Computed values

| Crystal | Symmetry | Case | Functional | Remark | Result |
|---|---|---|---|---|---|
| a shorted capacitor of polar (Pca21) ZrO2 (111) between Ti(0001) electrodes | - | 6 cation planes thick, hcp Ti strained to fit the film, single domain, polarization counted from cubic fluorite, at the interface that the polarization points away from | r²SCAN+rVV10 | not checked against measurements; the electrode is strained by up to 7.4%; an electrode reconstructed; an interface reacted | d$_{int}$ (last cation plane of the film to first plane of the electrode) 2.83 Å; out-of-plane buckling of the electrode's atomic layer adjacent to the film 1.62 Å; electrode Bader charge (half nearest the interface) 4.49 e/nm²; average Bader charge of the film's outermost O atoms -1.39 e; z(outermost O) − z(outermost cations) in the film (z pointing outward) 1.36 Å |
| Ca-doped wurtzite ZnO with Ca on 8.33% of cation sites | - | (0001) film, 0% biaxial strain, one Zn$_{44}$Ca$_4$O$_{48}$ SQS | DFT-LDA | not checked against measurements | ε$_⊥$(0) relative to c at fixed strain 9.00; low-frequency dielectric constant for E ∥ c, clamped cell 10.04 |
| adsorbed Nb(CH$_3$)$_2$ on Si-terminated NbSi$_2$(10$\bar{1}$2) | - | - | rev-vdW-DF2 | this method missed its lab check; a bond is so stretched that an adsorbate may be little more than its pieces | formation energy relative to Nb(s), CH$_4$(g) and H$_2$(g) 0.64 eV |
| a free-standing (101) film of 6 cation layers cut from tetragonal (P42/nmc) ZrO2 | - | indexed on a 3.6 × 3.6 × 5.2 Å cell, bare, doped with 1 Al for Zr and 1 interstitial H per 45 Å² cell, dopants in the second cation layer | one-shot HSE06 on r²SCAN+rVV10 orbitals and geometries | not checked against measurements; the k-mesh can miss a band edge | ionisation energy I for the face near the dopant sites 7.64 eV; IE (face away from the dopants) 7.90 eV; EA (surface nearest the dopants) 2.23 eV; electron affinity of the far surface 2.49 eV; computed bandgap energy (counting any surface states) 5.41 eV |
| Langmuir–Hinshelwood step TaF* + H* → Ta* + HF* on Al-terminated Al$_3$Ta(110) | - | - | harmonic transition-state theory on rev-vdW-DF2 | this method missed its lab check on barriers; the saddle is only one stage's, and another may be higher; DFT didn't follow the whole path | lg(k$_f$/s⁻¹) at 200 °C, site-normalised, unit coverages -8.7; lg(k$_f$/s⁻¹) at 300 °C, site-normalised, unit coverages -4.7; lg(k$_f$/s⁻¹) at 400 °C, site-normalised, unit coverages -1.9; log10(k$_{rev}$/s⁻¹) at 300 °C, per site at unit coverages 11.9 |
| aqueous cleavage of the Sn-O bond of Sn(OH)3-OIn(OH)2(H2O) (a cluster model of an oxide of In, Ga, Zn or Sn, such as IGZO or ITO) by OH⁻ | - | 3 more waters included explicitly, 1 mol dm⁻³ etchant, proceeds by hydrolysis | r²SCAN-D4/SMD//B3LYP-D4 | this method missed its lab check; includes the metal's uptake of water; the metal may hold too few waters; forms with a further bridge, which can be much lower, were left out | relative Gibbs energy of the pre-reactive complex (25 °C, separated reactants as zero) -133.1 kJ/mol; Gibbs free energy of activation for Sn–O bond cleavage at 25 °C relative to the separated reactants -91.9 kJ/mol; free energy of the product complex with respect to the isolated reactants at 25 °C -93.6 kJ/mol |
| Ca–Ta pair (neutral atoms, isolated) | - | lowest electronic state found, relative to the separated-atom limit | scalar-relativistic CCSD(T) | not checked against measurements; lacks spin-orbit coupling, which matters here | interatomic potential energy U(r) at r = 1.6 Å 11.92 eV; interatomic potential energy U(r) at r = 1.8 Å 5.269 eV; interatomic potential energy U(r) at r = 2 Å 2.609 eV; interatomic potential energy U(r) at r = 2.4 Å 0.488 eV |
| beta-Ga$_2$O$_3$ | C2/m | P$_{Ga}$ defect, tetrahedrally coordinated Ga site, charge state +2, free-carrier scattering neglected, defect concentration 1 × 10²⁰ cm⁻³ | r²SCAN + T-matrix and Boltzmann transport | this method missed its lab check on dopants that give free carriers | average phonon-defect scattering rate at 1.5 THz due to the mass difference only 0.12 ns⁻¹; average phonon-defect scattering rate at 2 THz due to the mass difference only 0.43 ns⁻¹; average phonon-defect scattering rate at 3 THz due to the mass difference only 2.1 ns⁻¹; average phonon-defect scattering rate at 4 THz due to the mass difference only 11 ns⁻¹; average phonon-defect scattering rate at 6 THz due to the mass difference only 28 ns⁻¹ |